First-principles data

r²SCAN+U gives copper beryllium oxide (Cu4BeO5) (I-4m2, no. 119) a V/N of 9.9 A^3/atom.
r²SCAN+U+rVV10 predicts that Cr2AuSbO4 (C2/m, no. 12) has a V/N of 14.4 A^3/atom.
DFT (r2SCAN) gives sodium tetratungstate (P-1, no. 2) a V/N of 13.3 A^3/atom.
r²SCAN+rVV10 predicts that silver bismuth telluride (AgBi2Te4) (P-3m1, no. 164) has a V/N of 31.6 A^3/atom.
DFT (r2SCAN) gives the Sc-Zr-Mn-Co compound ScZrMn3Co (Cm, no. 8) a V/N of 15.4 A^3/atom.
DFT (r2SCAN) gives GaB (Im-3) a V/N of 14.2 A^3/atom.
r²SCAN+rVV10 predicts that bismuth telluride (Bi4Te5) (C2/m, no. 12) has a V/N of 35.0 A^3/atom.
DFT (r2SCAN) predicts that strontium calcium molybdenum oxide (SrCaMoO5) (Pna21, no. 33) has a V/N of 13.0 A^3/atom.
DFT (r2SCAN) predicts that hafnium boride (Hf2B) (Pmn21, no. 31) has a V/N of 16.1 A^3/atom.
r²SCANh gives barium lutetium bismuth oxide (Ba12Lu5Bi9O42) (C2/m, no. 12) a V/N of 15.6 A^3/atom.
DFT (r2SCAN) predicts that tantalum vanadium nitride (Ta2VN5) (P21/m, no. 11) has a V/N of 12.1 A^3/atom.
DFT (r2SCAN) predicts that titanium vanadium boride (TiV3B8) (P6/mmm, no. 191) has a V/N of 7.9 A^3/atom.
DFT (r2SCAN) gives gold tantalum oxide (AuTaO4) (C2/c, no. 15) a V/N of 13.5 A^3/atom.
DFT (r2SCAN) predicts that Tc5RuSb (P21/m) has a V/N of 14.9 A^3/atom.
r²SCAN+rVV10 gives indium tin sulfide (In2Sn2S5) (C2/m, no. 12) a V/N of 25.2 A^3/atom.
DFT (r2SCAN) gives rhenium dinitride (P-6m2, no. 187) a V/N of 9.4 A^3/atom.